Mn$_2$CoIn in F$\bar{4}$3m by WC (remark: doubtful) → local orbital moment on the most magnetic species 0.020 Bohr magnetons
InCrO$_2$ in C2/m by r2SCAN meta-GGA → cell length a 5.150 angstrom, b-axis length 3.003 angstrom, lattice parameter c 6.756 angstrom, theoretical density 6.528 g cm⁻³, nearest-neighbor distance averaged over all atoms 2.065 angstrom, conventional unit cell angle β 104.5 degrees
Fe$_2$PtMnNi$_4$ in P4/mmm by r2SCAN meta-GGA (remark: without LO-TO splitting) → top zone-centre optical mode 304 cm⁻¹
Pt5Ni2 in I4/mmm by AM05 → D(E) averaged from about 0.2 eV below to about 0.2 eV above E$_F$ 1.767 states/eV per atom, spin polarization ratio near the Fermi energy -16.87 %, largest on-site spin moment 0.591 Bohr magnetons
TlAlPo$_2$ in I4/mcm by PET-MAD-S 1.6 (machine-learned potential) → elastic modulus C$_{44}$ 12.57 GPa, isotropic Poisson ratio (VRH) 0.289, longitudinal sound speed in the polycrystalline material 2.214 km/s, isotropic aggregate V$_S$ 1.206 km/s, elastic Debye temperature θ$_D$ 122.8 K
NbMo3Co3 in P-6m2, -2.25% uniaxial strain along [11-20], other dimensions held by HSEsol → computed VBM–CBM gap 0.0 eV
ScSn$_2$TaO$_6$ in Fm$\bar{3}$m by SCAN → effective mass of electrons 0.27 m0
LuNiGa$_5$ in P4/mmm by DFT-LDA → D(E) averaged from about 0.2 eV below to about 0.2 eV above E$_F$ 0.371 states/eV per atom
Hf$_2$PtNiGe$_2$ in R3m by DFT (PBEsol) → cell volume per atom 18 Å3/atom
LaCuTa$_2$O$_7$Cl in P4/mmm by MS0 → D(E) averaged from about 0.4 eV below to about 0.4 eV above E$_F$ 0.172 states/eV per atom, largest on-site spin moment 0.000 Bohr magnetons; vs expt.: LaCuTa2O7Cl (phase not stated): ordered moment = 0.69 μB (for Cu, neutron diffraction)
C4H6N6Se3 in C2/c by r2SCAN+D3(BJ) → formation energy 0.0 eV/atom
La2CF2 in R-3m by TASK (remark: doubtful) → harmonic average of the effective mass of holes over crystal directions 2.241 m0
Fe5Co2Ni in Cmm2, -1% uniaxial strain along [100] by DFT (PBEsol) → d$_{max}$ from Fe to its first coordination shell 2.434 angstrom, average Poisson strain 0.433 %
MgMnRhPt in F$\bar{4}$3m by LDA (VWN) → D(E) averaged from about 0.2 eV below to about 0.2 eV above E$_F$ 0.503 states/eV per atom, Fermi-surface average of v$_F$ 3.140 10⁵ m/s, spin polarization ratio near the Fermi energy 39.29 %, largest on-site spin moment 3.563 Bohr magnetons
Zr8C4O in P-4m2, +0.5% biaxial strain in the (001) plane by r2SCAN meta-GGA → ε$_⊥$ (normal to the (001) plane) -0.334 %
BaGe$_2$Te$_3$ in P$\bar{3}$m1 by r2SCAN meta-GGA → cell volume per atom 32 Å3/atom
Sb$_2$Si$_3$S$_9$ in P6$_3$/m by DD-PBE0 → computed direct gap E$_g$,dir 2.874 eV
Zr$_2$Sn in Pnma by DFT (PBEsol) → D(E) averaged from about 0.4 eV below to about 0.4 eV above E$_F$ 0.868 states/eV per atom, energy per atom referenced to the I4/mcm structure -49.20 meV per atom
Hf$_2$TiNi$_4$Ge$_4$ in Immm, +0.8% [010] uniaxial strain by r2SCAN meta-GGA → d$_{max}$ from Ge to its first coordination shell 2.838 angstrom, average Poisson strain -0.212 %
VNbWRu$_3$ in P4mm by r2SCAN meta-GGA → theoretical density 11.86 g cm⁻³, nearest-neighbor distance averaged over all atoms 2.619 angstrom, cell length a 2.917 angstrom, lattice parameter c 10.38 angstrom, ⟨d$_{NN}$⟩ (V site, 12-fold coordination) 2.661 angstrom
Gd3Cd7 in Cmmm by HSEsol → cell volume per atom 23 Å3/atom
RbAg$_2$AuS$_2$ in C2/m, C2/m ordering, 33% unlike pairs by MACE-MPA-0 (machine-learned potential) → bulk modulus B$_0$ 13 GPa
HfZrSnSe6 in R-3, R-3 order with 100% unlike pairs by rev-vdW-DF2 → D(E) averaged from about 0.4 eV below to about 0.4 eV above E$_F$ 0.284 states/eV per atom, energy per atom referenced to the R3 atomic arrangement -0.266 meV per atom
Fe4Rh5Zn in P4/mmm by TASK → computed VBM–CBM gap 0.0 eV
Hf$_6$MoSi in Pm$\bar{3}$ by r2SCAN+rVV10 (remark: doubtful: it includes the strain energy of another functional's geometry) → formation energy 0.0 eV/atom
BiSeO in I4/mmm by PBEsol+D3(BJ) → formation energy -0.9 eV/atom
Hg$_3$Zn$_3$Se$_5$Te in P3m1 by r2SCAN meta-GGA (remark: without LO-TO splitting) → top zone-centre optical mode 228 cm⁻¹
NaCuMnSe2 in Cm, +0.8% biaxial strain in the (001) plane by PBEsol+DMFT → computed VBM–CBM gap 1.3 eV
BaPdGa$_6$ in P4/mmm, +1% equibiaxial strain in (001) by PET-OMAD-S (machine-learned potential) → cell volume per atom 20 Å3/atom
InSc4N5 in I4/m by HSE06 hybrid DFT → computed direct gap E$_g$,dir 2.527 eV
GeBr$_3$ in R$\bar{3}$ by mTASK (remark: doubtful) → effective mass of electrons 4.80 m0
Cs$_4$CdAs$_2$ in R$\bar{3}$m by r2SCAN meta-GGA → cell volume per atom 49 Å3/atom